We ran DFT (r2SCAN) on SnSi4O9 (C2) and found that its volume is 11.2 Å³ per atom.